Calculated properties

tetradymite-type Bi2Se2Te, 2D sheet, 1-layer slab / r²SCAN+D3(BJ) / cleaving energy: 0.32 J m⁻²